optB86b-vdW gives monoclinic GeS2 [C2/c] a net magnetic moment of 0.0 μB per atom.

r²SCAN predicts that C11b MoGe2 has a net magnetic moment of 0.0 μB per atom.

r²SCAN+rVV10 predicts that HfSn4Ta3S8 [P63/mmc] has a net magnetic moment of 0.0 μB per atom.

HSE06+D3 predicts that hexagonal LaF2 [P6_3/mmc] has a net magnetic moment of 0.0 μB per atom.

r²SCAN gives defect chalcopyrite MnGa2S4 a net magnetic moment of 0.0 μB per atom.

r²SCAN predicts that WP [P-6m2] has a net magnetic moment of 0.0 μB per atom.

r²SCAN predicts that hexagonal Re4FeOs3 [P-6m2] has a net magnetic moment of 0.0 μB per atom.

r²SCAN0 predicts that cubic perovskite SrSiO3 has a net magnetic moment of 0.0 μB per atom.